Relaxed structures from a DFT study of C on Si's site near the interface of SiO2 on 4H-SiC(1-100)

They can include metastable forms and reference structures, such as a clean host or a free molecule. Learned potentials proposed many of the starting structures, and made any amorphous part.

A periodic cell (C161H8O138Si223, charge +2), relaxed in HSE06:
530
Lattice="12.3112 10.0772 0 -12.3112 10.0772 0 -0.1149 0.7693 25.09" pbc="T T T"
C 4.616 7.34 0.076
Si -4.703 5.178 0.192
C 7.75 7.036 0.225
C -4.549 7.084 0.204
C -7.702 7.212 0.162
C 1.463 7.179 0.215
H -9.28 10.025 0.183
H 3.007 10.08 0.173
Si -4.628 15.211 0.237
Si 4.524 15.371 0.181
Si 1.323 5.281 0.305
Si 1.488 15.379 0.329
C 1.495 17.269 0.252
Si -1.619 5.143 0.368
C -1.582 7.037 0.369
Si -1.538 15.219 0.366
C -1.572 17.108 0.376
C 2.928 4.61 1.047
Si 2.994 2.712 1.111
C -3.192 4.541 1.148
Si -9.25 7.768 1.144
Si -6.144 7.778 1.061
Si 2.969 7.824 1.125
Si 6.21 7.8 1.05
C 6.165 9.665 1.147
Si 3.03 12.877 1.128
C 6.066 14.673 1.067
Si -0.049 2.638 1.174
Si -3.139 2.697 1.242
C -0.09 4.526 1.209
Si -3.104 7.757 1.21
Si -0.058 7.769 1.191
Si 9.225 7.75 1.221
C -9.266 9.643 1.211
C -0.08 9.645 1.2
C 9.183 9.641 1.189
C -6.135 9.676 1.171
C -3.117 9.655 1.192
C 3.029 9.665 1.188
Si -6.157 12.701 1.211
Si -0.007 12.735 1.175
Si 6.1 12.796 1.163
C -3.135 14.605 1.156
C -0.001 14.618 1.195
C 3.038 14.766 1.197
Si -0.028 17.834 1.194
C -0.085 19.711 1.206
Si -3.095 12.758 1.255
O -5.942 14.514 1.255
C 1.51 2.072 2.034
Si -7.711 10.275 2.031
Si 4.59 10.296 2.024
C -7.749 12.212 1.994
C 1.535 12.175 2.04
C 4.553 12.186 2.007
C -1.586 2.071 2.086
Si -4.632 10.249 2.114
Si -10.822 10.256 2.056
Si -1.586 10.262 2.112
Si 1.485 10.292 2.055
Si 7.664 10.275 2.099
Si 10.717 10.256 2.11
C -4.645 12.15 2.105
C -1.552 12.155 2.092
C 7.627 12.165 2.084
C 6.157 7.082 2.81
Si -6.201 5.228 2.886
Si -3.139 5.212 2.93
Si 3.065 5.255 2.851
C -6.159 7.128 2.86
C -0.027 7.101 2.94
C 3.064 7.138 2.864
Si -3.099 15.289 2.945
C 3.059 17.222 2.928
Si -0.048 5.201 2.959
Si 6.171 5.211 2.954
C -3.102 7.109 2.956
Si -0.015 15.281 2.966
Si 3.051 15.334 2.961
C -3.092 17.18 2.961
C -0.021 17.179 2.951
C 4.604 4.596 3.732
Si -1.575 2.702 3.845
Si 1.513 2.705 3.811
C -4.671 4.597 3.812
C -1.59 4.59 3.828
C 1.539 4.599 3.782
Si -4.644 7.733 3.825
Si -1.566 7.731 3.846
Si 1.508 7.747 3.815
Si 7.681 7.735 3.816
Si -7.704 7.755 3.792
Si 4.603 7.75 3.764
C -10.811 9.634 3.829
C 1.505 9.632 3.817
C 4.6 9.633 3.789
C 7.663 9.616 3.843
C -7.712 9.651 3.807
Si -7.738 12.778 3.805
Si 1.521 12.789 3.827
Si 4.574 12.793 3.805
Si 7.65 12.787 3.843
C -4.637 14.663 3.824
C -1.568 14.664 3.831
C 4.589 14.682 3.812
Si 1.518 17.823 3.836
C -4.636 9.622 3.861
C -1.57 9.619 3.86
C 10.735 9.619 3.861
Si -4.639 12.769 3.866
Si -1.555 12.777 3.854
C 1.52 14.676 3.852
Si -1.551 17.81 3.852
Si -0.03 0.185 4.729
C -0.026 2.085 4.704
Si -9.263 10.26 4.704
Si -6.183 10.261 4.719
Si -3.099 10.253 4.749
Si -0.025 10.26 4.73
Si 3.051 10.261 4.699
Si 6.123 10.265 4.711
Si 9.203 10.258 4.741
C -9.265 12.16 4.688
C -6.196 12.159 4.689
C -3.096 12.152 4.731
C -0.019 12.156 4.716
C 3.05 12.155 4.699
C 6.111 12.155 4.692
C 9.197 12.154 4.721
C 4.601 7.122 5.543
Si -4.652 5.226 5.596
Si -1.576 5.224 5.603
Si 1.519 5.226 5.586
Si 4.593 5.231 5.563
C -7.71 7.128 5.574
C -4.641 7.117 5.595
C -1.562 7.114 5.61
C 1.52 7.119 5.587
C 7.668 7.116 5.582
Si -4.637 15.304 5.612
Si -1.564 15.303 5.612
Si 1.511 15.305 5.628
Si 4.591 15.307 5.591
C -1.561 17.192 5.615
C 1.514 17.198 5.612
C -6.192 14.669 6.446
Si -0.033 2.708 6.48
C -3.106 4.594 6.484
C -0.03 4.597 6.474
C 3.061 4.595 6.463
Si -6.176 7.744 6.479
Si -3.102 7.741 6.497
Si -0.028 7.74 6.499
Si 3.06 7.742 6.473
Si 6.133 7.747 6.467
C -9.263 9.633 6.476
C -6.178 9.633 6.481
C -3.094 9.63 6.508
C -0.025 9.627 6.495
C 3.05 9.628 6.47
C 6.13 9.631 6.473
C 9.211 9.631 6.502
Si -9.267 12.78 6.467
Si -6.186 12.779 6.464
Si -3.094 12.78 6.506
Si -0.029 12.783 6.492
Si 3.045 12.782 6.476
Si 6.123 12.782 6.464
Si 9.208 12.783 6.497
C -3.098 14.671 6.488
C -0.037 14.672 6.502
C 3.056 14.673 6.497
C 6.12 14.669 6.467
Si -3.099 17.823 6.495
Si -0.027 17.82 6.51
Si 3.061 17.819 6.488
C -0.03 19.709 6.497
C 1.5 2.081 7.347
C -7.723 12.155 7.317
C -4.646 12.157 7.348
C 4.589 12.153 7.324
C 7.663 12.156 7.35
C -1.558 2.089 7.389
Si -10.804 10.262 7.376
Si -7.722 10.258 7.356
Si -4.637 10.262 7.375
Si -1.555 10.264 7.401
Si 1.51 10.261 7.376
Si 4.589 10.261 7.354
Si 7.67 10.264 7.372
Si 10.752 10.268 7.397
C -1.555 12.163 7.397
C 1.501 12.155 7.356
C -6.166 7.117 8.242
C 6.143 7.116 8.229
Si -6.192 15.303 8.227
Si 6.122 15.302 8.237
Si -3.101 5.228 8.265
Si -0.043 5.226 8.27
Si 3.057 5.223 8.268
C -3.098 7.12 8.266
C -0.033 7.117 8.277
C 3.064 7.116 8.252
Si -3.098 15.306 8.27
Si -0.047 15.303 8.288
Si 3.055 15.3 8.287
C -3.101 17.198 8.263
C -0.037 17.196 8.287
C 3.062 17.195 8.268
Si 1.489 2.697 9.121
C -4.654 4.595 9.091
C 1.494 4.587 9.132
Si -7.688 7.731 9.143
Si 1.515 7.742 9.147
Si 4.622 7.733 9.134
Si 7.674 7.75 9.146
C -10.81 9.63 9.15
C -7.714 9.615 9.115
C -4.628 9.633 9.14
C 1.504 9.628 9.149
C 4.596 9.615 9.113
C 7.68 9.634 9.137
Si -7.719 12.781 9.074
Si -4.647 12.785 9.12
Si 1.489 12.774 9.129
Si 4.593 12.782 9.08
Si 7.664 12.786 9.12
C -4.658 14.673 9.083
C 1.49 14.665 9.149
Si -1.557 2.714 9.181
C -1.577 4.605 9.199
C 4.607 4.593 9.15
Si -4.635 7.748 9.151
Si -1.578 7.747 9.182
C -1.55 9.636 9.173
C 10.757 9.638 9.17
Si -1.556 12.79 9.189
C -1.582 14.682 9.21
C 4.609 14.671 9.165
Si -1.58 17.827 9.184
Si 1.514 17.82 9.154
C -9.258 12.123 9.899
C -6.202 12.147 9.945
C 3.054 12.123 9.906
C 6.11 12.147 9.95
Si -9.25 10.226 10.004
Si 3.062 10.227 10.005
Si -6.181 10.264 9.987
Si -3.092 10.274 10.043
Si 6.129 10.265 9.987
Si 9.218 10.276 10.042
C -3.115 12.157 10.011
C 9.198 12.158 10.01
C -0.012 2.098 10.097
Si -0.02 10.269 10.086
C -0.012 12.174 10.105
Si -0.022 20.348 10.083
Si -4.662 5.235 10.839
Si -4.665 15.313 10.834
Si 1.483 5.234 10.908
C -7.645 7.114 10.924
C -4.629 7.134 10.929
C 1.52 7.125 10.92
C 4.667 7.113 10.914
C 7.679 7.134 10.924
Si 1.48 15.312 10.919
C 1.517 17.203 10.927
Si 4.648 5.22 10.967
Si -1.591 5.256 11.013
C -1.599 7.15 10.985
Si -1.594 15.335 11.018
Si 4.648 15.297 10.979
C -1.602 17.229 10.986
Si -9.275 12.775 11.599
Si 3.036 12.777 11.605
C 3.035 4.586 11.725
C -6.172 9.68 11.749
C 6.138 9.68 11.748
Si -6.245 12.753 11.7
Si 6.068 12.754 11.704
C 3.033 14.665 11.736
C -3.19 4.565 11.772
Si 3.112 7.696 11.762
Si -6.135 7.806 11.824
Si -0.03 7.759 11.804
Si 6.175 7.807 11.821
C -9.235 9.568 11.782
C 3.076 9.568 11.783
C -3.087 9.697 11.83
C 9.223 9.698 11.829
Si -3.102 12.763 11.784
Si 9.211 12.764 11.783
C -6.106 14.626 11.836
C -3.194 14.642 11.769
C 6.208 14.626 11.844
Si -0.032 17.84 11.805
Si 3.11 17.773 11.769
Si -0.011 2.752 11.916
C -0.044 4.647 11.919
Si -3.137 7.821 11.868
C -0.017 9.624 11.88
Si -0.012 12.83 11.923
C -0.049 14.727 11.927
Si -3.139 17.9 11.866
C -0.018 19.704 11.878
C 1.616 2.051 12.641
Si -7.718 10.28 12.639
Si 4.593 10.281 12.64
C 1.615 12.128 12.647
C -7.796 12.169 12.575
C -4.708 12.201 12.62
C 4.515 12.17 12.58
C 7.605 12.201 12.622
C -1.575 2.089 12.702
Si -10.738 10.222 12.683
Si 1.573 10.222 12.685
Si -4.662 10.335 12.659
Si 7.649 10.336 12.658
C -1.577 12.165 12.705
Si -1.548 10.294 12.789
Si 10.763 10.295 12.789
O -3.614 4.944 13.125
O -3.62 15.023 13.119
O 3.288 6.922 13.21
O 3.278 17 13.219
O -0.077 7.095 13.301
O -0.081 17.181 13.303
Si 2.992 5.334 13.431
O -5.926 7.508 13.449
O 6.385 7.508 13.447
Si 2.982 15.412 13.442
O -3.342 7.57 13.496
Si -5.158 14.525 13.5
Si 7.157 14.524 13.507
O -3.344 17.647 13.493
Si 0.084 5.503 13.614
Si 0.074 15.589 13.618
H -1.642 2.483 13.725
H -1.647 12.556 13.729
O 2.123 2.53 13.919
O 2.122 12.604 13.925
O -5 12.915 13.856
O 7.318 12.913 13.86
H -7.678 9.829 14.044
H 4.634 9.827 14.044
Si -8.549 12.857 14.109
Si 3.762 12.858 14.115
O 1.57 5.25 14.175
O -10.571 9.713 14.21
O -4.702 9.731 14.172
O 1.737 9.718 14.214
O 7.607 9.731 14.171
O 1.557 15.327 14.183
O 4.004 4.403 14.302
Si -4.656 8.105 14.324
Si 7.655 8.106 14.322
O 3.995 14.482 14.313
O -1.486 9.843 14.364
O 10.827 9.844 14.365
O -5.682 5.121 14.838
O -0.898 5.083 14.824
O -5.676 15.203 14.833
O -0.927 15.189 14.82
O -8.122 12.168 15.478
O 4.195 12.166 15.48
O 2.792 7.744 15.739
Si 1.766 9.008 15.661
O 2.801 17.821 15.748
Si 1.775 19.083 15.66
O -4.659 7.835 15.916
O 7.658 7.839 15.916
Si -1.127 9.428 15.894
Si -1.116 19.506 15.893
O 0.239 8.546 15.96
O 0.246 18.622 15.957
Si -0.947 4.691 16.394
O 5.081 6.407 16.446
O -1.281 13.181 16.448
Si -0.966 14.767 16.381
Si -6.194 15.239 16.358
Si 6.117 15.24 16.367
O -1.272 3.109 16.496
O -7.224 6.411 16.464
O -2.358 8.689 16.602
O -2.346 18.763 16.604
O -10.007 10.106 16.737
O 2.299 10.098 16.748
Si -8.314 7.528 16.834
Si 3.994 7.525 16.815
O -0.809 10.704 16.813
O 11.516 10.707 16.81
Si -8.093 12.917 16.911
Si 4.211 12.917 16.914
O -6.803 13.86 16.939
O 5.495 13.867 16.951
O 2.986 3.864 17.125
O -2.152 5.468 17.116
O -7.672 9.024 17.091
O 4.638 9.018 17.08
O 2.962 13.92 17.116
O 0.463 15.005 17.141
O -2.168 15.517 17.142
O 0.478 4.931 17.169
O -4.859 5.26 17.221
Si -3.81 8.364 17.229
Si 8.512 8.365 17.227
O -4.87 15.352 17.224
Si -0.586 2.037 17.491
Si -0.621 12.124 17.475
O 0.966 2.423 17.72
Si 3.614 10.149 17.703
Si -8.702 10.153 17.707
O 0.928 12.502 17.733
Si 1.537 13.999 17.846
Si 1.561 3.922 17.856
O -8.102 11.646 17.918
O 4.209 11.641 17.919
Si -3.505 5.542 17.999
O -4.539 9.648 17.961
O 7.794 9.655 17.961
Si -3.522 15.621 18.016
O 3.269 7.103 18.21
O 3.269 17.191 18.226
O -3.648 7.149 18.326
O -3.65 17.232 18.332
O -1.298 12.255 18.932
O -1.217 2.137 18.969
O -3.435 4.381 19.149
O -9.11 9.612 19.18
O 3.226 9.598 19.183
O -3.496 14.485 19.195
O 1.837 4.309 19.408
O 1.803 14.412 19.384
Si 3.341 8.02 19.537
Si -4.315 10.221 19.493
Si 8.021 10.223 19.492
Si -8.977 8.037 19.555
O -2.744 9.817 19.637
O 9.585 9.81 19.655
O -4.453 11.881 19.791
O 7.893 11.877 19.796
O 4.805 7.75 20.171
O -7.514 7.79 20.181
O -0.618 8.205 20.35
Si -3.797 13.342 20.331
Si 8.559 13.35 20.315
O -0.62 18.269 20.38
O 2.083 7.638 20.453
O -5.314 9.335 20.468
O 7.011 9.31 20.454
Si -1.06 12.279 20.531
O 2.077 17.728 20.467
Si -1.018 2.182 20.57
Si -1.653 9.411 20.746
Si -1.654 19.466 20.778
Si 1.21 4.365 20.887
Si 1.194 14.435 20.875
O 0.391 5.763 21.028
Si 0.607 7.37 21.036
O 0.165 13.199 21.028
O -2.398 2.836 21.097
O 0.22 3.1 21.08
Si -6.214 8.096 21.076
Si 6.097 8.094 21.063
O 11.495 10.741 21.118
O -0.804 10.761 21.052
O -2.44 12.903 21.101
O 0.398 15.843 21.064
Si 0.617 17.448 21.076
O -5.395 6.704 21.268
O 6.867 6.691 21.373
O 7.779 14.278 21.437
O -4.59 14.247 21.487
O 9.642 8.918 21.949
O 2.448 4.26 22.011
O -2.626 8.99 21.959
O 2.419 14.232 21.956
Si -4.525 5.664 22.166
Si -4.579 15.692 22.236
O -3.086 6.442 22.364
O -6.811 8.41 22.544
O 5.452 8.482 22.504
O -3.135 16.441 22.453
O 0.636 7.882 22.563
O 0.631 17.984 22.592
Si -2.94 7.904 23.074
O -9.374 9.004 23.141
O 2.887 9.065 23.101
Si -2.962 17.935 23.091
Si 4.425 9.143 23.509
Si 2.734 14.598 23.497
Si 2.545 4.492 23.603
Si 1.356 8.819 23.627
Si -7.837 8.969 23.627
O -5.007 5.482 23.721
O -11.547 10.312 23.708
O 0.724 10.319 23.685
O 4.934 10.657 23.723
Si 1.41 18.881 23.658
O -7.362 10.546 23.774
O -5.093 15.492 23.816
O 4.081 15.511 23.767
O 1.187 5.316 23.93
O 7.965 8.177 23.945
O -4.301 8.265 23.932
O 10.486 10.936 23.911
O -4.676 11.011 23.875
O -1.835 10.96 23.909
O 7.645 10.973 23.87
O 1.451 15.504 23.926
H -1.666 5.496 24.049
O -1.661 8.116 24.059
H -1.611 15.56 24.051
O -1.692 18.189 24.066
Si -0.338 1.032 24.58
O 2.806 3.184 24.553
Si -0.352 11.134 24.579
Si -6.139 11.224 24.572
Si -3.251 11.291 24.62
Si 6.189 11.256 24.562
Si 9.069 11.282 24.617
O 2.858 13.352 24.576
O -0.114 2.651 24.785
C 3.6 5.684 24.769
O -0.103 12.743 24.786
O -6.318 12.863 24.789
O -3.237 12.912 24.841
O 5.995 12.851 24.767
O 9.072 12.898 24.835
C 4.176 6.818 24.878
